Simulation summary

cubic Zn(NO3)2 (space group Pa-3, no. 205) | r²SCAN | electronic permittivity by r2SCAN 2.70
monoclinic Ca2VN3 (space group C2/c, no. 15), temperature: 300, grain: 20 | r²SCAN | lattice thermal conductivity in its best direction at 300 K by the Boltzmann equation in r2SCAN 3.64 W/(m K) | mean lattice thermal conductivity with one isotope of each element at 300 K by the Boltzmann equation in r2SCAN 3.49 W/(m K) | share of the heat-carrying phonons' scattering that is by four-phonon collisions at 300 K by the Boltzmann equation in r2SCAN 6 % | free path beyond which half of the heat is carried at 300 K by the Boltzmann equation in r2SCAN 14.8 nm
monoclinic Na2PdCl4 (space group C2/m, no. 12) | r2SCAN+rVV10 | formation energy -1.5 eV per atom
tetragonal SrCa2Tl3 (space group P4/mmm, no. 123) | r²SCAN | width of the hyperbolic range of photon energy 0.00 eV | chroma C* 15 | lightness L* 83 | redness a* 8 | yellowness b* 12 | least plasma energy over polarisations 5.81 eV
CdInGaTe4 (space group I-4) | r2SCAN+rVV10 | volume 33 Å³ per atom
HfHCl (space group R-3m) | r2SCAN+rVV10 | volume 15 Å³ per atom
tetragonal Ni2BeZn (space group P4/mmm, no. 123) | r²SCAN | density 7.87 g/cm³ | energy above competing phases 11 meV/atom | cohesive energy 3.99 eV/atom | states at Fermi level 0.26 per eV per atom
cubic CaMg3Hg4 (space group Im-3m, no. 229) | GGA-PBEsol | phonon-limited resistivity at 300 K along the best direction 12.76 μΩ cm | ratio of the highest to the lowest resistivity by direction 1.00 | resistivity at 300 K of a square wire 8 nm wide 20.9 μΩ cm
trigonal KAg3S2 (space group P-3m1, no. 164) | HSE | calculated band gap 2.6 eV
hexagonal YTe (space group P63/mmc, no. 194) | r2SCAN+rVV10 | density 6.13 g/cm³ | energy above competing phases 19 meV/atom | cohesive energy 4.98 eV/atom | states at Fermi level 0.63 per eV per atom
tetragonal MgZnGe2As4 (space group I-4, no. 82) | r2SCAN+rVV10, averaged at 300 K | mean hole mass 0.35 mₑ
tetragonal SrIrN (space group P4/mmm, no. 123) | r2SCAN+D3 | density 8.72 g/cm³ | states at Fermi level 0.247 per eV per atom
BaCaAs (space group I4/mmm) | GGA-PBEsol | formation energy -1.0 eV per atom
RbSb4F13 (space group I-4) | HSE | calculated least direct gap 6.15 eV
MgPd2Cd (space group P4/mmm) | GGA-PBEsol | resistivity at 300 K of a square wire 8 nm wide 13.2 μΩ cm
rhombohedral Rb2Sn2O3 (space group R-3m, no. 166) | HSE | calculated band gap 1.8 eV